Computed values

Na2ZnSnSe3S (Cm) / r²SCAN+D3(BJ) (remark: doubtful: it includes the strain energy of another functional's geometry) / alloy formation enthalpy from the I-42m parent compounds Na2ZnSnS4 and Na2ZnSnSe4 1.918 meV atom⁻¹